With a study of an altermagnet's splitting in HSE06 (with r²SCAN+rVV10's k-mesh correction), we obtain for RbRu2O5F (Cm) an average altermagnetic splitting ⟨ΔE⟩ from HSE06 of 0.107 eV.

Calculations on LiFeF4 (P-421m) with a test of r²SCAN+U's magnetic order (no splitting calculated) yield an average altermagnetic splitting ⟨ΔE⟩ from HSE06 of 0.000 eV.

With a test of r²SCAN's magnetic order (no splitting calculated), we obtain for Pt2RhO6 (Pnnm) an average altermagnetic splitting ⟨ΔE⟩ from HSE06 of 0.000 eV.

Calculations on Fe2O(AsO4) (P21/c) with a test of r²SCAN+U's magnetic order (no splitting calculated) yield an average altermagnetic splitting ⟨ΔE⟩ from HSE06 of 0.000 eV.

With a study of an altermagnet's splitting in HSE06 (with r²SCAN's k-mesh correction), we obtain for Ba3Cu2Mn4S8 (C2/m) an average altermagnetic splitting ⟨ΔE⟩ from HSE06 of 0.036 eV.

Calculations on CoBrCl (Pna21) with a study of an altermagnet's splitting in HSE06 (with r²SCAN+U+rVV10's k-mesh correction) yield an average altermagnetic splitting ⟨ΔE⟩ from HSE06 of 0.027 eV.

With a study of an altermagnet's splitting in HSE06 (with r²SCAN's k-mesh correction), we obtain for Mg4Ni2SiO8 (I4/mmm) (remark: from a coarse k-mesh) an average altermagnetic splitting ⟨ΔE⟩ from HSE06 of 0.064 eV.

With a test of r²SCAN's magnetic order (no splitting calculated), we obtain for CuCdO2 (C2) an average altermagnetic splitting ⟨ΔE⟩ from HSE06 of 0.000 eV.

Calculations on Na3OsO4(OH)2 (P21/m) with a test of r²SCAN's magnetic order (no splitting calculated) yield an average altermagnetic splitting ⟨ΔE⟩ from HSE06 of 0.000 eV.

Calculations on Y4MnFe3O12 (P21/c) with a study of an altermagnet's splitting in HSE06 (with r²SCAN's k-mesh correction) (remark: from a coarse k-mesh) yield an average altermagnetic splitting ⟨ΔE⟩ from HSE06 of 0.162 eV.

With a test of r²SCAN+U+rVV10's magnetic order (no splitting calculated), we obtain for Rb2VBr4F2 (I4/mmm) an average altermagnetic splitting ⟨ΔE⟩ from HSE06 of 0.000 eV.

With a test of r²SCAN+U's magnetic order (no splitting calculated), we obtain for BaErFe4O7 (C2) an average altermagnetic splitting ⟨ΔE⟩ from HSE06 of 0.000 eV.

Calculations on KMnHO (I212121) with a study of an altermagnet's splitting in HSE06 (with r²SCAN+rVV10's k-mesh correction) yield an average altermagnetic splitting ⟨ΔE⟩ from HSE06 of 0.074 eV.

With a test of r²SCAN+rVV10's magnetic order (no splitting calculated), we obtain for Cs2PbCuCl6 (I4/mmm) an average altermagnetic splitting ⟨ΔE⟩ from HSE06 of 0.000 eV.

Calculations on Ni3O4 (Cmmm) with a study of an altermagnet's splitting in HSE06 (with r²SCAN's k-mesh correction) yield an average altermagnetic splitting ⟨ΔE⟩ from HSE06 of 0.089 eV.

Calculations on Mn2FeF6 (P42/mnm) with a study of an altermagnet's splitting in HSE06 (with PBE+U's k-mesh correction) yield an average altermagnetic splitting ⟨ΔE⟩ from HSE06 of 0.015 eV.

Calculations on MnRuO4 (Cmmm) with a test of r²SCAN+U's magnetic order (no splitting calculated) yield an average altermagnetic splitting ⟨ΔE⟩ from HSE06 of 0.000 eV.

With a test of r²SCAN+U+rVV10's magnetic order (no splitting calculated), we obtain for MnI2 (P-3m1) an average altermagnetic splitting ⟨ΔE⟩ from HSE06 of 0.000 eV.

With a study of an altermagnet's splitting in HSE06 (with r²SCAN's k-mesh correction), we obtain for FeS (P321) an average altermagnetic splitting ⟨ΔE⟩ from HSE06 of 0.061 eV.

Calculations on CoCrO2(OH)2 (Fdd2) with a test of r²SCAN+U's magnetic order (no splitting calculated) yield an average altermagnetic splitting ⟨ΔE⟩ from HSE06 of 0.000 eV.

With a test of r²SCAN+U's magnetic order (no splitting calculated), we obtain for CrAsO4 (P21/c) an average altermagnetic splitting ⟨ΔE⟩ from HSE06 of 0.000 eV.

With a test of r²SCAN+U+rVV10's magnetic order (no splitting calculated), we obtain for Co2TeO6 (P42/mnm) an average altermagnetic splitting ⟨ΔE⟩ from HSE06 of 0.000 eV.

With a test of r²SCAN+rVV10's magnetic order (no splitting calculated), we obtain for NaMn2SbTe (P1) an average altermagnetic splitting ⟨ΔE⟩ from HSE06 of 0.000 eV.

With a test of r²SCAN+U's magnetic order (no splitting calculated), we obtain for La2CoIrO6 (P21/c) an average altermagnetic splitting ⟨ΔE⟩ from HSE06 of 0.000 eV.

Calculations on MgMnFeCl6 (Pnn2) with a study of an altermagnet's splitting in HSE06 (with r²SCAN+U's k-mesh correction) (remark: from a coarse k-mesh) yield an average altermagnetic splitting ⟨ΔE⟩ from HSE06 of 0.074 eV.

Calculations on α-AgF2 (Pbca) with a study of an altermagnet's splitting in HSE06 (with r²SCAN's k-mesh correction) yield an average altermagnetic splitting ⟨ΔE⟩ from HSE06 of 0.033 eV.

With a study of an altermagnet's splitting in HSE06 (with r²SCAN's k-mesh correction), we obtain for SrCuF5 (C2/c) (remark: from a coarse k-mesh) an average altermagnetic splitting ⟨ΔE⟩ from HSE06 of 0.021 eV.

Calculations on Rb2FeScO4 (Pc) with a test of r²SCAN+rVV10's magnetic order (no splitting calculated) yield an average altermagnetic splitting ⟨ΔE⟩ from HSE06 of 0.000 eV.

Calculations on Ba2Ag2NiO2Se2 (I4/mmm) with a test of r²SCAN's magnetic order (no splitting calculated) yield an average altermagnetic splitting ⟨ΔE⟩ from HSE06 of 0.000 eV.

Calculations on Co2O(PO4) (Pnma) with a study of an altermagnet's splitting in HSE06 (with r²SCAN+U's k-mesh correction) (remark: from a coarse k-mesh) yield an average altermagnetic splitting ⟨ΔE⟩ from HSE06 of 0.014 eV.

Calculations on LiCuFeF6 (Pc) with a test of r²SCAN's magnetic order (no splitting calculated) yield an average altermagnetic splitting ⟨ΔE⟩ from HSE06 of 0.000 eV.

Calculations on FePdF6 (C2/m) with a test of r²SCAN+U's magnetic order (no splitting calculated) yield an average altermagnetic splitting ⟨ΔE⟩ from HSE06 of 0.000 eV.